Simulation summary

At the r2SCAN+D3(BJ) level, NaLiZnO2 in No. 12 shows a mean electron mass of 0.39 electron masses. According to hybrid DFT (HSE06), high-pressure orthorhombic FeP4(110) surface (t_film = 8.9 Å) has a calculated band gap of 1.84 eV. In experiments on bulk FeP4 (monoclinic, P21/c), the band gap is 0.32 eV (300 K, thermal gap, twice the resistivity activation energy, resistivity vs temperature). At the DFT-PBEsol level, Ge substituting for As (site 2 of 2) in In4P2AsSb in Cm (1 in 6) shows a substitution energy of 0.90 eV. According to DFT (r2SCAN), Cd substituting for Al (site 1 of 3) in Ru7CuAl6 in P4/mmm (8.33% Cd) has a lattice constant a of 2.986 Å, a lattice constant c of 21.05 Å, a mean distance from the doped site to its 8 nearest neighbours of 2.685 Å and a change in volume per atom of 1.678 %.